| Compound | Space group | System | Method | Remark | Result |
|---|---|---|---|---|---|
| HfZr3SSe7 | P3m1 | - | GLLB-SC | - | orientationally averaged effective hole mass (harmonic average) 0.351 mₑ |
| GeBi3SbTe7 | P3m1 | - | LDA | - | orientationally averaged effective hole mass (harmonic average) 0.120 mₑ |
| TiSn2S6 | P-3m1 | +2.4% equibiaxial strain in (0001) | LDA | doubtful: the gap is so narrow that the bands may be inverted | orientationally averaged effective hole mass (harmonic average) 0.732 mₑ |
| Cs4CdPb3Br12 | Im-3m | - | PBEsol | doubtful | orientationally averaged effective hole mass (harmonic average) 0.295 mₑ |
| γ-Zn3P2O8 | - | +2% [010] uniaxial strain, lateral dimensions fixed | PBEsol | doubtful | orientationally averaged effective hole mass (harmonic average) 2.323 mₑ |
| beta-Sn3N4 | P63/m | - | r²SCAN+D3(BJ) | doubtful | orientationally averaged effective hole mass (harmonic average) 2.595 mₑ |
| InGa5P3As3 | Cm | -0.75% equibiaxial strain in (001) | LDA | - | orientationally averaged effective hole mass (harmonic average) 0.146 mₑ |
| SnGeO4 | P-421m | - | LAK | - | orientationally averaged effective hole mass (harmonic average) 1.508 mₑ |
| ScIn3O6 | R3 | using the In3GaO6 cell parameters | r²SCAN+rVV10 | doubtful | orientationally averaged effective hole mass (harmonic average) 1.833 mₑ |
| Ga2ScAlO6 | R3 | - | PBE | doubtful | orientationally averaged effective hole mass (harmonic average) 2.205 mₑ |
| Hf3ZrO8 | P-42m | -2.25% biaxial strain in the (001) plane, other dimensions held | PBE | - | orientationally averaged effective hole mass (harmonic average) 1.255 mₑ; energy relative to the unstrained structure 21.69 meV/atom; avg. in-plane stress (+ = tension) -14.16 GPa |
| Pb2Si3C5 | R3m | - | PBE | - | orientationally averaged effective hole mass (harmonic average) 0.437 mₑ |